{"formula": "Mg₂Sc₆C", "sg": "Fm3̄m, #225", "case": "on the lattice of Mg2Sc6O", "xc": "r2SCAN", "mean NN distance [Å]": 2.450, "mean C-site bond distance (CN = 6) [Å]": 2.232}
{"formula": "SrSe", "sg": "P6₃/mmc, #194", "xc": "LDA", "remark": "without LO-TO splitting", "highest phonon wavenumber at q = 0 (without LO–TO splitting) [1/cm]": 186}
{"formula": "ordered Ge₀.₁Sn₀.₉", "sg": "R3m, #160", "xc": "GFN1-xTB (tight binding)", "mean atomic volume [Å^3/atom]": 33.1}
{"formula": "K2AgRhF6", "sg": "Fm-3m", "xc": "r2SCAN", "lowest zone-center optical phonon frequency (negative if imaginary) [1/cm]": -86.01, "average high-frequency dielectric constant": 3.161, "n_avg (long-wavelength limit, mean over directions)": 1.778, "linear birefringence (e-ray index minus o-ray index)": 0.000}
{"formula": "BaNi₂Sn₂O₇", "sg": "I4/mmm, #139", "xc": "HSE06", "remark": "not the ground state", "calculated VBM–CBM gap [eV]": 2.49}
{"formula": "HfTi₅C₃N₃", "sg": "P4mm, #99", "xc": "MS-B86bl", "mean atomic volume [Å^3/atom]": 10.3}
{"formula": "Ni₂CuAl₂", "sg": "P3m1, #156", "xc": "HSE12s", "calculated VBM–CBM gap [eV]": 0.00}
{"formula": "Li₄CuNI₂", "sg": "Immm, #71", "xc": "AK13", "average high-frequency dielectric constant": 3.948, "n_avg (long-wavelength limit, mean over directions)": 1.987}
{"formula": "SC16 GaAs", "xc": "r2SCAN", "E_f [eV/atom]": -0.30, "observed": "GaAs (F-43m): formation enthalpy = -0.368 eV/atom (298 K)"}
{"formula": "Nb₆RhNi", "sg": "Pm3̄, #200", "xc": "MACE-MPA-0 (machine-learned potential)", "isotropic shear modulus μ (Hill approximation) [GPa]": 79.39, "polycrystalline Young's modulus (Hill) [GPa]": 209.9, "second-order elastic constant C11 [GPa]": 337.6, "second-order elastic constant C12 [GPa]": 125.7, "second-order elastic constant C44 [GPa]": 65.36, "ν_VRH": 0.322}
{"formula": "Ti₂Al₃", "sg": "P4/m, #83", "xc": "HSE06", "calculated VBM–CBM gap [eV]": 0.00}
{"formula": "MgGeAsP", "sg": "I2₁2₁2₁, #24", "xc": "PET-OMAD-S (machine-learned potential)", "speed of sound (shear waves, polycrystal) [km s⁻¹]": 2.721, "Θ_D (elastic) [K]": 317.4}
{"formula": "RbCs₂Bi", "sg": "Fm3̄m, #225", "xc": "LDA", "mean atomic volume [Å^3/atom]": 44.6}
{"formula": "HfW3Se7Te", "sg": "P3m1", "xc": "r2SCAN+D3(BJ)", "lowest zone-center optical phonon frequency (negative if imaginary) [1/cm]": 13.73}
{"formula": "Sc₂RuIn", "sg": "P4/mmm, #123", "case": "at 1.5 GPa", "xc": "MS2", "calculated VBM–CBM gap [eV]": 0.00}
{"formula": "Sc3PdAl3Si2", "sg": "P-62m", "xc": "r2SCAN", "electron-phonon resistivity at 300 K [μΩ·cm]": 40.8}
{"formula": "ScNi₄Cu", "sg": "F4̄3m, #216", "xc": "r2SCAN", "E_f [eV/atom]": -0.28}
{"formula": "MgHgZn2S4", "sg": "P3m1", "xc": "r2SCAN", "remark": "doubtful: two programs disagree under PBEsol", "lattice thermal conductivity in the c direction at 300 K [W/(m·K)]": 1.291}
{"formula": "GaAl₃SbAs₃", "sg": "P3m1, #156", "xc": "PBEsol", "remark": "without LO-TO splitting", "highest phonon wavenumber at q = 0 (without LO–TO splitting) [1/cm]": 368}
{"formula": "CuCOBr", "sg": "Pmn21", "xc": "PET-OMAD-S+D3(BJ) (machine-learned potential)", "mean atomic volume [Å^3/atom]": 18.4}
{"formula": "CaAuZn₂Sn", "sg": "Fmm2, #42", "xc": "LDA", "calculated VBM–CBM gap [eV]": 0.00}
{"formula": "SiTe₂", "sg": "Ibam, #72", "case": "+0.75% biaxial strain in the (001) plane", "xc": "HSE06+D3(BJ)", "mean atomic volume [Å^3/atom]": 31.5}
{"formula": "LiCdSBr", "sg": "P3m1", "xc": "LDA", "lowest zone-center optical phonon frequency (negative if imaginary) [1/cm]": 43.21}
{"formula": "PbSeS", "sg": "Pmn2₁, #31", "xc": "WC", "mean atomic volume [Å^3/atom]": 29.3}